Computed values

formula & system & theory & remark & result \\
\hline
bare TiN (100) substrate & surface Ti atom (bonded to 5 N, and to F of the adsorbate; 0.1 Å below the adsorbate-free surface's top heavy atom) beside intact adsorbed CH3F, surface coverage 0.86 nm⁻² & r2SCAN ΔSCF on r2SCAN+rVV10 geometries & its lab check passed, but had no case like this; its calibration, in a metal, may not carry over & BE(Ti 2p3/2) relative to the Fermi edge with single-line experimental calibration 454.86 eV \\
adsorbate-free Ir (111) facet & Ti atom (bonded to 4 O, and to Ir of the surface) of intact adsorbed Ti(OMe)4, surface coverage 0.98 nm⁻² & r2SCAN ΔSCF on r2SCAN+rVV10 geometries & its lab check passed, but had no case like this; its calibration, in a metal, may not carry over; less sure for a transition metal in a compound & BE(Ti 2p3/2) relative to the Fermi edge with single-line experimental calibration 455.50 eV \\
bare (101) surface of anatase TiO₂ & surface Ti atom (bonded to 5 O, and to F of the adsorbate; 0.8 Å below the adsorbate-free surface's top heavy atom) beside intact adsorbed BF3, surface coverage 0.86 nm⁻² & HSE06 ΔSCF on r2SCAN+rVV10 geometries & its lab check passed, but had no case like this; its calibration, in a metal, may not carry over; less sure for a transition metal in a compound & EB(Ti 2p3/2) (adsorbate-free surface E_vac = 0, calibrated to one experimental line) 463.97 eV \\
clean (001)-oriented C54 TiSi₂ surface & surface Ti atom (bonded to 8 Si, and to 2 C of the adsorbate; level with the adsorbate-free surface's top heavy atom) beside intact adsorbed C2H2, surface coverage 0.64 nm⁻² & RPBE ΔSCF on r2SCAN+rVV10 geometries & its lab check passed, but had no case like this; the thin slab distorts; the surface is metastable, as it has a lower form; its calibration, in a metal, may not carry over & BE(Ti 2p3/2) relative to the Fermi edge with single-line experimental calibration 453.71 eV \\